| Compound | Case | Method | Calculated E_gap(Γ) for a sheet supercell of 122 atoms [eV] |
|---|---|---|---|
| one NH3 molecule on free-standing monolayer h-BN with a pyrene-shaped 16-atom pore (four fused rings) whose 10 edge atoms are each terminated by one H | the relaxed defect's two sides differ, and one is called the upper, in its physisorption well on the upper side on the way in | HSE06-D3(BJ) on r2SCAN+rVV10 geometries | 5.64 |